{"formula": "ordered In0.2Ga0.8Sb(11-20) surface", "sg": "R3m", "case": "8.9 Å thick film", "xc": "DFT (PBE)", "mean distance to the nearest neighbour [Å]": 2.697, "distance between the film's outermost nuclei [Å]": 7.816, "shortest distance between two atoms [Å]": 2.665}
{"formula": "ordered PdGe0.5Si0.5(010) surface", "sg": "Pmn2_1", "case": "11.6 Å thick film", "xc": "DFT (PBE)", "mean distance to the nearest neighbour [Å]": 2.487, "distance between the film's outermost nuclei [Å]": 10.73, "shortest distance between two atoms [Å]": 2.411}
{"formula": "Mo5Nb(100) surface", "sg": "P2/m", "case": "5.5 Å thick film", "xc": "DFT (PBE)", "mean distance to the nearest neighbour [Å]": 2.532, "distance between the film's outermost nuclei [Å]": 4.001, "shortest distance between two atoms [Å]": 2.488}
{"formula": "Cd2ZnTe3", "sg": "I-4m2", "case": "(100) surface, 6.8 Å film", "xc": "DFT (PBE)", "mean distance to the nearest neighbour [Å]": 2.732, "distance between the film's outermost nuclei [Å]": 5.026, "shortest distance between two atoms [Å]": 2.632}
{"formula": "ordered Sn0.5Ge0.5Sb2Te4", "sg": "Cm", "case": "2D sheet, number of layers: 1", "xc": "PBE+D3(BJ)", "mean distance to the nearest neighbour [Å]": 2.970, "height between the outermost atoms [Å]": 11.24, "lattice constant a [Å]": 4.243, "lattice constant b [Å]": 7.355}
{"formula": "ordered In0.4Ga0.4Al0.2P(010) surface", "sg": "Cm", "case": "4.0 Å thick film", "xc": "DFT (PBEsol)", "mean distance to the nearest neighbour [Å]": 2.334, "distance between the film's outermost nuclei [Å]": 2.716, "shortest distance between two atoms [Å]": 2.282}
{"formula": "Sn2S3Se", "sg": "Pmc21", "case": "sheet, 2 layers", "xc": "PBE+D3(BJ)", "mean distance to the nearest neighbour [Å]": 2.606, "height between the outermost atoms [Å]": 9.061, "mean spacing of the layers [Å]": 5.945}
{"formula": "GeAsSe", "sg": "Pnna", "case": "sheet, 1 layer", "xc": "r²SCAN+D3(BJ)", "mean distance to the nearest neighbour [Å]": 2.390, "height between the outermost atoms [Å]": 3.384, "lattice constant a [Å]": 5.040, "lattice constant b [Å]": 10.21}
{"formula": "HfTiO4", "sg": "C2/m", "case": "(100) surface, 10.0 Å film", "xc": "DFT (PBEsol)", "mean distance to the nearest neighbour [Å]": 1.963, "distance between the film's outermost nuclei [Å]": 8.866, "shortest distance between two atoms [Å]": 1.908}
{"formula": "GaVC2", "sg": "P63mc", "case": "(10-10) surface, 14.3 Å film", "xc": "DFT (PBE)", "mean distance to the nearest neighbour [Å]": 1.906, "distance between the film's outermost nuclei [Å]": 13.36, "shortest distance between two atoms [Å]": 1.721}
{"formula": "Ge2SiC3(010) surface", "sg": "Cm", "case": "4.8 Å thick film", "xc": "DFT (PBE)", "mean distance to the nearest neighbour [Å]": 1.707, "distance between the film's outermost nuclei [Å]": 3.881, "shortest distance between two atoms [Å]": 1.320}
{"formula": "Si4C3Ge", "sg": "Cm", "case": "(010) surface, 8.1 Å film", "xc": "DFT (PBE)", "mean distance to the nearest neighbour [Å]": 1.924, "distance between the film's outermost nuclei [Å]": 8.283, "shortest distance between two atoms [Å]": 1.786}
{"formula": "PtPd3Ni2Si3", "sg": "Amm2", "case": "(010) surface, 10.6 Å film", "xc": "DFT (PBEsol)", "mean distance to the nearest neighbour [Å]": 2.335, "distance between the film's outermost nuclei [Å]": 9.370, "shortest distance between two atoms [Å]": 2.272}
{"formula": "MoNbN2(11-20) surface", "sg": "P-6m2", "case": "7.4 Å thick film", "xc": "DFT (PBE)", "mean distance to the nearest neighbour [Å]": 2.091, "distance between the film's outermost nuclei [Å]": 5.905, "shortest distance between two atoms [Å]": 2.022}
{"formula": "NiFe3(010) surface", "sg": "Cmmm", "case": "7.8 Å thick film", "xc": "DFT (PBEsol)", "mean distance to the nearest neighbour [Å]": 2.409, "distance between the film's outermost nuclei [Å]": 5.907, "shortest distance between two atoms [Å]": 2.380}
{"formula": "Nb2HfC3(100) surface", "sg": "C2/m", "case": "9.6 Å thick film", "xc": "DFT (PBE)", "mean distance to the nearest neighbour [Å]": 2.185, "distance between the film's outermost nuclei [Å]": 7.896, "shortest distance between two atoms [Å]": 2.109}